Computed values

formula, space group, theory, density of states within about 0.2 eV of the Fermi energy [states/eV per atom]
LaLuO2, R-3m, WC, 0.241